First-principles data

Y2TeS (space group P63/mmc), (11-20) surface, 6.0 Å film; vdW-DF2; mean density of states in a window of roughly ±0.2 eV centred on EF: 0.675 states/eV per atom
Sc₃Ag₂Ga₄ (space group C2/m, No. 12), (001) facet, 7.3 Å film; HISS; calculated E_gap: 0.00 eV
PdCu4 (space group C2/m), neutral B interstitial, 30-atom cell; DFT (r2SCAN); mean density of states in a window of roughly ±0.4 eV centred on EF: 0.309 states/eV per atom
Ca₂GeO₄ (calcium orthogermanate) (space group Fddd, No. 70); DFT (PBEsol); total (electronic + ionic) dielectric constant: 9.4
V₄MnAl (space group P4/mmm, No. 123), (110) facet, 8.4 Å film; HSEsol; calculated E_gap: 0.00 eV
CoPd (space group P-3m1), (10-10) surface, 4.6 Å film; DFT (PBEsol); magnetic moment: 1.02 μB per atom
NbAuAl (space group I4mm, No. 107), point defect V_{Nb}⁰, 27-atom cell; hybrid DFT (HSE06); mean density of states in a window of roughly ±0.4 eV centred on EF: 0.340 states/eV per atom
Sc₂Fe₃Ir (space group R3̄m, No. 166), point defect Ir_{Fe}⁰, 24-atom cell; HISS; mean density of states in a window of roughly ±0.4 eV centred on EF: 0.284 states/eV per atom; near-EF spin polarization: -1.23 %; M_tot per cell: 27.38 μ_B; largest atomic spin magnetic moment: 3.183 μ_B
Cd₃HgS₄ (space group Amm2, No. 38); Stillinger-Weber (force field); ΔE_mix vs. P42/mnm HgS and P42/mnm CdS: -0.618 meV atom⁻¹
ScPdAg (space group Cmcm, No. 63), point defect V_{Sc}⁰, 36-atom cell; DFT (PBEsol); mean density of states in a window of roughly ±0.4 eV centred on EF: 0.468 states/eV per atom
güggenite (MgCu₂O₃); DFT (LDA) (remark: doubtful: the cells may be in different spin or electronic states, so their differences needn't come from the stated change); mean density of states in a window of roughly ±0.4 eV centred on EF: 0.356 states/eV per atom
SrRh₂As₂ (space group I4/mmm, No. 139); hybrid DFT (HSE06); mean density of states in a window of roughly ±0.2 eV centred on EF: 0.405 states/eV per atom